Compound, Symmetry, Theory, Fermi-level density of states [per eV per atom]
SbTeSe3, P2_1/m, r2SCAN+rVV10, 0.083
Ti5PtZn4, P4/mmm, DFT-r2SCAN, 0.48
MgPd2Te, P4/mmm, DFT-r2SCAN, 0.30
Y3MgRhIr2In2, Amm2, DFT-r2SCAN, 0.62
Mg5AgIn2, Imm2, DFT-r2SCAN, 0.30
Hf5AgSn3, P63/mcm, DFT-r2SCAN, 0.62
NbW3, Fm-3m, DFT-r2SCAN, 0.42
Co6Sn5B2, P-62m, DFT-r2SCAN, 0.31
MnNb4Te8, P6_3/mmc, r2SCAN+rVV10, 0.28
La3Ni2Ag2Si4, Immm, DFT-r2SCAN, 0.66
VCr3Mn4, Pmmm, DFT-r2SCAN, 0.44
SrRhP, P2_13, DFT-r2SCAN, 0.22
Au3GaSn, C2/m, DFT-r2SCAN, 0.32
V4Co2N, Fd-3m, DFT-r2SCAN, 0.70
Mg2Pt5Sb, Pbam, DFT-r2SCAN, 0.43
CrNi8Ir2, C2/m, DFT-r2SCAN, 1.09
HfTiZn, P4/mmm, DFT-r2SCAN, 0.83
ordered ScIn0.5Al0.5, P4/mmm, DFT-r2SCAN, 0.54
LuIr3B2, P6/mmm, DFT-r2SCAN, 0.28
MgGaAl6, Amm2, DFT-r2SCAN, 0.33
PaTc2Al, P4/mmm, DFT-r2SCAN, 0.82
filled skutterudite NdRu4Sb12, -, DFT-r2SCAN, 0.51
Ba2PtZn6Al, R-3m, DFT-r2SCAN, 0.43
La2RuPd3Ge4, P-4m2, DFT-r2SCAN, 0.41